Computed values

1. Hf_Al near the a-HfO$_2$/a-Al$_2$O$_3$ interface, z = 5.1 Å into a-Al$_2$O$_3$ (z = 0 at interface 1), bonding neighbors: 5 O: HSE06 hybrid DFT (remark: one site in one model; shallow levels aren't counted) Fermi-level-independent charge state in the band gap of amorphous HfO$_2$ 1 e